[r2SCAN] low-density a-InGaZnO4 model with ρ = 5.53 g·cm⁻³, Zn atom (bonded to 4 O; 3.80 Å from the defect) at interstitial H (charge -1; as a hydroxyl; nearest metals Zn at 2.4 Å, Zn at 2.4 Å, Ga at 2.5 Å, In at 2.9 Å and Ga at 2.9 Å) (remark: such values missed their lab check; a learned potential made the glass; metals trap two of the electrons, and in HSE06 such forms are almost never as stable as charge +1; includes a lasting rearrangement of the glass; the sign means little, as η is near 1): ⁶⁷Zn NMR quadrupolar coupling parameter C_Q = -17.7 MHz, electric field gradient asymmetry parameter = 0.98